DFT results

[transition-state theory on r²SCAN+rVV10] amorphous HfO2 with 6.7 OH per nm², reaction [C5H13O2Si]* + Ru(tmm)(CO)3 → [C5H13O2Si]Ru(tmm)(CO)2* + CO (Ru(tmm)(CO)3 = tricarbonyl(trimethylenemethane)ruthenium) at a full inhibitor layer of trimethoxy(propyl)silane (bound by Si(nPr)(OMe)3 + H* → SiC5H13O2* + CH4O; 2.5 per nm²), less one molecule per cell,, 1.19 nm² cell, gas at 10 Pa (remark: not checked against measurements; an unconfirmed saddle; one patch of a glass that a learned potential made; with estimated vibrations): log10 of the net rate per site in s⁻¹, ignoring competing reactions (150 °C) = -15.5, log10 of the net rate per site in s⁻¹, ignoring competing reactions (250 °C) = -12.9, log10 of the net rate per site in s⁻¹, ignoring competing reactions (350 °C) = -11.1
[transition-state theory on HSE06-D3(BJ)//r²SCAN+rVV10] O-Mo(NMe2)3* on amorphous Al2O3 (7.2 OH nm⁻²) formed from Mo(NMe2)4 and O-H* by HNMe2 elimination, reaction Mo(NMe2)3* + H2 → MoH(NMe2)2* + HNMe2, surface cell area 1.11 nm², p = 10 Pa (remark: not checked against measurements; a spin crossing wasn't calculated; a structure isn't fully relaxed; its electronic state is in doubt; one patch of a glass that a learned potential made; the path was followed in a higher electronic state; the precursor's own reaction is doubtful; the slab has a lower form): log10 of the net rate per site in s⁻¹, ignoring competing reactions (150 °C) = -5.4, log10 of the net rate per site in s⁻¹, ignoring competing reactions (250 °C) = -3.8, log10 of the net rate per site in s⁻¹, ignoring competing reactions (350 °C) = -2.8, log10 of the net rate per site in s⁻¹, ignoring competing reactions (450 °C) = -2.0
[transition-state theory on r²SCAN+rVV10] a-SiO2 (4.1 OH/nm²), reaction [C2H5O]* + MoF6 → F* + [C2H5O]MoF5 at a full inhibitor layer of ethanol (bound by EtOH + OH* → C2H5O* + H2O; 3.4 per nm²), surface cell area 1.45 nm², p = 10 Pa (remark: not checked against measurements; one patch of a glass that a learned potential made; the slab has a lower form; with estimated vibrations): log10 of the net rate per site in s⁻¹, ignoring competing reactions (250 °C) = -4.7, log10 of the net rate per site in s⁻¹, ignoring competing reactions (400 °C) = -3.7, log10 of the net rate per site in s⁻¹, ignoring competing reactions (550 °C) = -3.0
[transition-state theory on rev-vdW-DF2//r²SCAN+rVV10] W(110) (clean surface), reaction Hf(OiPr)4 → C12H27HfO4* + H* (by C-H scission; Hf(OiPr)4 = tetraisopropoxohafnium), surface cell area 1.48 nm², p = 10 Pa (remark: this method missed its lab check on sticking probabilities; with estimated vibrations): log10 of the net rate per site in s⁻¹, ignoring competing reactions (150 °C) = 4.1, log10 of the net rate per site in s⁻¹, ignoring competing reactions (250 °C) = 4.1, log10 of the net rate per site in s⁻¹, ignoring competing reactions (350 °C) = 4.0, log10 of the net rate per site in s⁻¹, ignoring competing reactions (450 °C) = 4.0
[transition-state theory on optB88-vdW//r²SCAN+rVV10] (2×1)-reconstructed Si0.5Ge0.5(100) with each dimer atom capped by one H, reaction Si-H* + Hf(NMe2)4 → Si-Hf(NMe2)3* + HNMe2 (Hf(NMe2)4 = tetrakis(dimethylamido)hafnium), surface cell area 1.22 nm², p = 10 Pa (remark: r2SCAN+rVV10 missed its lab check on sticking probabilities; a lower path may exist; one random arrangement of the alloy; with estimated vibrations): log10 of the net rate per site in s⁻¹, ignoring competing reactions (150 °C) = 0.1, log10 of the net rate per site in s⁻¹, ignoring competing reactions (250 °C) = -0.4, log10 of the net rate per site in s⁻¹, ignoring competing reactions (350 °C) = -0.7, log10 of the net rate per site in s⁻¹, ignoring competing reactions (450 °C) = -0.9
[transition-state theory on r²SCAN+rVV10] bare Ru(0001), reaction HBpin → B(pin)* + H* (HBpin = pinacolborane), 1.01 nm² cell, gas at 10 Pa (remark: this method missed its lab check on sticking probabilities; a higher saddle may lie on the way; assumes that the H is carried off): log10 of the net rate per site in s⁻¹, ignoring competing reactions (150 °C) = 4.4, log10 of the net rate per site in s⁻¹, ignoring competing reactions (250 °C) = 4.3, log10 of the net rate per site in s⁻¹, ignoring competing reactions (350 °C) = 4.3, log10 of the net rate per site in s⁻¹, ignoring competing reactions (450 °C) = 4.2
[transition-state theory on optB88-vdW//r²SCAN+rVV10] O-covered TiN(111) (1 ML O in the sites the next N layer would occupy), 1/3 of the O carrying H, reaction O-H* + MoO2Br2 → O-MoO2Br* + HBr, surface cell area 0.93 nm², p = 10 Pa (remark: r2SCAN+rVV10 missed its lab check on sticking probabilities; a structure isn't fully relaxed; crowded by its periodic images; the adsorbed molecule is an ion; the path was followed in a higher electronic state): log10 of the net rate per site in s⁻¹, ignoring competing reactions (150 °C) = 2.3, log10 of the net rate per site in s⁻¹, ignoring competing reactions (250 °C) = 2.0, log10 of the net rate per site in s⁻¹, ignoring competing reactions (350 °C) = 1.5, log10 of the net rate per site in s⁻¹, ignoring competing reactions (450 °C) = 1.2
[transition-state theory on r²SCAN+rVV10] Cu(111) (clean surface), reaction Hf(NMe2)4 → C8H23HfN4* + H* (by C-H scission; Hf(NMe2)4 = tetrakis(dimethylamido)hafnium) at a full inhibitor layer of 2,2,6,6-tetramethyl-3,5-heptanedione (enol) (bound by Hthd → C11H19O2* + ½ H2; 1.3 per nm²), less one molecule per cell,, surface cell area 1.48 nm², p = 10 Pa (remark: not checked against measurements; assumes that the H is carried off; with estimated vibrations): log10 of the net rate per site in s⁻¹, ignoring competing reactions (150 °C) = 2.0, log10 of the net rate per site in s⁻¹, ignoring competing reactions (250 °C) = 3.2, log10 of the net rate per site in s⁻¹, ignoring competing reactions (350 °C) = 2.0
[transition-state theory on r²SCAN+rVV10] a-Si3N4 slab terminated by NH2 (4.3 nm⁻²) and NH (4.3 nm⁻²), reaction [C2H3O2]* + HfCp2Me2 → Me* + [C2H3O2]Hf(C5H5)2Me (HfCp2Me2 = bis(cyclopentadienyl)dimethylhafnium) at a full inhibitor layer of acetic acid (bound by AcOH + NH2* → C2H3O2* + NH3; 4.3 per nm²), less one molecule per cell,, surface cell area 1.16 nm², p = 10 Pa (remark: not checked against measurements; its edge-sharing tetrahedra may be unusually reactive; one patch of a glass that a learned potential made; the slab has a lower form; with estimated vibrations): log10 of the net rate per site in s⁻¹, ignoring competing reactions (150 °C) = -19.3, log10 of the net rate per site in s⁻¹, ignoring competing reactions (250 °C) = -16.3, log10 of the net rate per site in s⁻¹, ignoring competing reactions (350 °C) = -14.2
[transition-state theory on optB88-vdW//r²SCAN+rVV10] Mo(110) (clean surface), reaction MoCl5 → MoCl5* (between the inhibitors) at a full inhibitor layer of butanethiol (bound by BuSH → C4H9S* + ½ H2; 5.9 per nm²), surface cell area 1.54 nm², p = 10 Pa (remark: not checked against measurements; each molecule is taken to wait as the bound ion; from a constrained structure, not a true saddle; its electronic state is in doubt; the adsorbed precursor is ionized, so this holds only at about one per cell; the inhibitors move aside, over an unknown barrier; the top may be a constrained point on the way into the layer; with estimated vibrations): log10 of the net rate per site in s⁻¹, ignoring competing reactions (250 °C) = -17.5, log10 of the net rate per site in s⁻¹, ignoring competing reactions (400 °C) = -13.2, log10 of the net rate per site in s⁻¹, ignoring competing reactions (550 °C) = -10.9
[transition-state theory on optB88-vdW//r²SCAN+rVV10] bare C54-TiSi2(001), reaction Mo(NtBu)2(NMe2)2 → Mo(NtBu)(NMe2)2* + NtBu* (Mo(NtBu)2(NMe2)2 = bis(tert-butylimido)bis(dimethylamido)molybdenum), 1.57 nm² cell, gas at 10 Pa (remark: r2SCAN+rVV10 missed its lab check on sticking probabilities; a lower path may exist; includes a rearrangement of the surface; other bonds change too; the adsorbed molecule has a nearly broken bond; the slab has a lower form; with estimated vibrations): log10 of the net rate per site in s⁻¹, ignoring competing reactions (150 °C) = 4.2, log10 of the net rate per site in s⁻¹, ignoring competing reactions (250 °C) = 4.1, log10 of the net rate per site in s⁻¹, ignoring competing reactions (350 °C) = 4.1, log10 of the net rate per site in s⁻¹, ignoring competing reactions (450 °C) = 4.0